K<sub>5</sub>AuO<sub>2</sub>I<sub>2</sub> (Pbam), at 4 GPa; PBE+D3(BJ); electron effective mass 0.64 mₑ
rhombohedral aluminum carbide (R-3m), ε<sub>biax</sub> = +3.6% in the (11-20) plane, all other strains zero; WC (remark: doubtful); electron effective mass 0.32 mₑ
ScSbSe<sub>2</sub>Te (R3m); PBE+D3(BJ) (remark: doubtful: the gap is so narrow that the bands may be inverted); electron effective mass 0.77 mₑ
AlPb<sub>2</sub>TaO<sub>6</sub> (Pmm2); DFT-PBEsol (remark: doubtful); electron effective mass 0.43 mₑ